r2SCAN ΔSCF on r2SCAN+rVV10 geometries gives a surface Rh atom (bonded to 9 Rh, and to Si of the adsorbate; 0.1 Å above the adsorbate-free surface's top heavy atom) beside reacted SiHCl3 (split into Cl2Si (on Rh), H (on Rh) and Cl (on Rh)) on pristine Rh(111) (surface concentration Γ = 1.01 nm⁻²) (remark: its lab check passed, but had no case like this; other products may be lower) a Rh 3d5/2 BE (vs. E_F, one-point calibration to experiment) of 306.97 eV, a Rh 3d5/2 relative binding energy (substrate line set to zero) of -0.25 eV, an initial-state component of the Rh 3d5/2 binding energy shift with respect to the substrate line of -0.52 eV and a final-state relaxation term in BE(Rh 3d5/2) − BE(substrate Rh 3d5/2) of 0.27 eV.